DFT results

* TlAsF₆ in R3̄m, fixed TlSbF₆ cell: r²SCAN0 theoretical lowest direct bandgap 7.670 eV
* GaTi₂Ge₃ in Amm2: PET-OMAD-S (machine-learned potential) K_0 113 GPa
* RuV₂ in P3̄m1: HSE DOS within ~0.2 eV of E_F 0.318 states/eV per atom
* alpha-ThSi2-type LaGe₂ in I4₁/amd, +1% uniaxial deformation along [001]: GGA-PBEsol average volume per atom 23 Å^3/atom